According to PBEsol against the same mixture, Na2Mn3Cl8 (R-3m, #166) (compare: mixture) has a PBEsol energy relative to the mixture of competing phases of 3 meV/atom.

At the PBEsol against the same mixture level, Ba2InO2N (Cmc21) (compare: mixture) shows a PBEsol energy relative to the mixture of competing phases of 80 meV/atom.